DFT results

non-spin-polarized r2SCAN+rVV10//rev-vdW-DF2 in VASP predicts that SiBrCl$_3$ dissociation into SiBrCl$_2$ and Cl on TiSi(210) (remark: the same calculation in rev-vdW-DF2 missed its lab check; these minima needn't be the lowest) has a forward barrier height from the neighboring reactant-side minimum to the saddle point of 0.407 eV and a reverse activation barrier from the local minimum immediately after the transition state of 1.381 eV. LAK on r2SCAN geometries gives an In atom (bonded to 5 O; 3.48 Å from the defect) at interstitial H (charge +1; as a hydroxyl; nearest metals Ga at 2.4 Å, In at 2.7 Å, In at 2.8 Å, Ga at 2.9 Å and Zn at 3.0 Å) in amorphous In-Ga-Zn oxide (In:Ga:Zn = 2:1:1) (remark: such values missed their lab check, which had only other elements; a learned potential made the glass) a ¹¹⁵In quadrupolar coupling constant C_Q of 252 MHz. rev-vdW-DF2 predicts that CH$_2$CH(C)O* dissociation into CH$_2$CHO* and C* on Mo(321) has a TS bond distance of the cleaving C–C bond of 2.06 angstrom, a magnitude of the TS imaginary frequency with the slab atoms held fixed of 223 cm⁻¹, a net adsorbate charge at the transition state from Bader analysis of -1.88 e and a change in forward activation energy on including zero-point energy of -0.02 eV. ωB97M-V//ωB97X-D3(BJ) predicts that gaseous RuBr2(CO)3 (name: dibromotricarbonylruthenium) has a Br 4p weight in the hole orbital created by vertical ionization of 88 %, a Ru 4d weight in the hole orbital created by vertical ionization of 9 % and an rms radius of the hole orbital for vertical ionization of 1.7 angstrom. RPBE on r2SCAN+rVV10 geometries gives a single Ga adatom on freestanding graphene with a four-atom hole (one C and its three neighbours) passivated by one H per rim atom (6 rim atoms) (remark: the same calculation in r2SCAN+rVV10 missed its lab check) a binding energy at the global-minimum site with respect to the free atom, positive if bound of 1.32 eV, an energy at the top of the pass-through barrier, relative to the atom far from the sheet of 0.22 eV, an energy relative to an adatom on the pristine sheet at its deepest site of -0.84 eV and a transition-state energy for passing through the sheet, relative to an adatom on the pristine sheet of 0.70 eV. one-shot HSE06 on r2SCAN+rVV10 orbitals and geometries predicts that an isolated HfO$_2$(111) slab of 5 cation planes built from the cubic P$\bar{4}$3m phase (HF uptake: 1 per 44 Å² per face) (remark: not checked against measurements; the film left that phase as it relaxed, and what it became depends on the search; the bare film was held to its symmetry) has a ΔE per adsorbed HF with respect to the clean film (negative when adsorption is favored) of -2.396 eV. ωB97M-V without VV10//ωB97X-D3(BJ) predicts that gaseous InMe(NH2) (name: amido(methyl)indium) has an electric dipole moment of 0.61 D. ωB97M-V//PBE0-D3(BJ) gives the gas-phase reaction B(NEtMe)3 + H2O → B(NEtMe)2(OH) + HNEtMe (remark: not checked against measurements) a ΔH_298K for the reaction of -29.0 kJ mol⁻¹, a Δ$_r$G (298 K, 1 bar) of -44 kJ mol⁻¹, a Δ$_r$G (500 K, 1 bar) of -55 kJ mol⁻¹ and a Δ$_r$G (700 K, 1 bar) of -65 kJ mol⁻¹. HSE06 gives an O vacancy holding one H in amorphous In-Zn oxide (In:Zn = 1:3) (mean over 3 sites with 4 Zn around the site) (remark: a learned potential made the glass; not checked against measurements; the RPA puts such levels lower in energy; some of its traps are shallow in r2SCAN, and may ionise in a larger cell) a (+/−) thermodynamic transition level below the conduction band edge of -0.85 eV and an E$_{CBM}$ − ε(+1/-1), with any energy-lowering hop made in each charge state of -1.04 eV. rev-vdW-DF2 gives the band of the antisymmetric Si-H stretch of SiH3 bonded to Si (one mode per cell) at the reacting site after the step SiH4(g) → SiH3* + H* (at the two atoms of one dimer (bare Si and bare Si)) on clean Si0.75Ge0.25(001)-2×1 (2.4 nm² per periodic cell) (remark: not checked against measurements; the product may have lower forms) a surface-normal component of the infrared intensity per cell of 0.6 km/mol. r²SCAN predicts that heavily doped SiGe (F-43m) with 3.12% substitution of Ge by N ([N] = 7.3×10²⁰ cm⁻³) (ordered alloy host, periodically repeated neutral impurities of 3m point symmetry, r2SCAN lattice of the dopant-free host, spin-orbit coupling not included) (remark: not checked against measurements) has a dopant-induced VB edge shift (host-core reference) of -0.059 eV, a VBM spectral weight of 86 %, a N share of the VB edge of 1.7 % and a VBM exchange splitting ΔE$_{ex}$ (minority − majority) of -0.015 eV. HSE06 on r2SCAN geometries gives a Zn atom (bonded to 4 O; 3.65 Å from the defect) at an O vacancy holding one H (charge -1; as H on metal; the missing O was bonded to 3 Ga; nearest metals Ga at 1.6 Å, Ga at 1.8 Å, Ga at 2.1 Å, Ga at 3.4 Å and Ga at 3.6 Å) in In-Ga-Zn oxide (amorphous, 1:3:2 metal atomic ratio) (remark: such values missed their lab check; a learned potential made the glass; metals trap two of the electrons, and in HSE06 such forms are almost never as stable as charge +1) a ⁶⁷Zn quadrupole coupling constant (C_Q) of 19.7 MHz. r2SCAN-D4//ωB97X-D3(BJ) predicts that dissociative ionization of gas-phase MoO$_2$Cl$_2$(OH$_2$) by electron impact to give MoOCl$_2$(OH$_2$)⁺ + O + 2e⁻ (remark: not checked against measurements) has a thermodynamic threshold energy at 0 K of 13.74 eV. ωB97M-V//PBE0-D3(BJ) in PySCF gives the gas-phase reaction AlMe2Cl → AlMe2 + Cl (remark: not checked against measurements) a bond dissociation energy at 298 K (as an enthalpy) of 522.2 kJ mol⁻¹. rev-vdW-DF2 gives Mo in place of one Cu atom 3.5 Å below the Al-terminated θ-CuAl2(001) surface a signed vertical distance of Mo above the clean slab's top atoms of -3.17 angstrom, a deviation of the molybdenum atom from the regular lattice position of 0.30 angstrom, a Mo–Al nearest-neighbour distance of 2.53 angstrom, a Mo–Cu nearest-neighbour distance of 2.70 angstrom, a Bader net atomic charge Q(Mo) of -2.27 e and a maximum host-atom displacement Δr$_{max}$ of 1.05 angstrom. ωB97M-V/SMD//B3LYP-D4 predicts that the oxidation of the Si–H bond in SiH$_2$F-H by HO$_2$⁻ in water (3 additional explicit water molecules, 1 M etchant, stepwise oxidation) (remark: this method missed its lab check; probably too high, as this functional overestimates saddles with a long O-O bond) has an electronic part (gas phase) of the Gibbs activation barrier at 25 °C of 58.8 kJ mol⁻¹, a continuum solvation component of the Gibbs free energy barrier at 25 °C of 22.4 kJ mol⁻¹, a ΔZPE‡ at 25 °C of -8.8 kJ mol⁻¹, a thermal enthalpy term in the activation free energy at 25 °C of -0.3 kJ mol⁻¹ and an entropic component of the activation free energy (−TΔS, 25 °C) of 0.8 kJ mol⁻¹.